Calculated properties

Ga2Al2As2PSb (space group P2) by vdW-DF3-opt2 => formation energy -0.35 eV per atom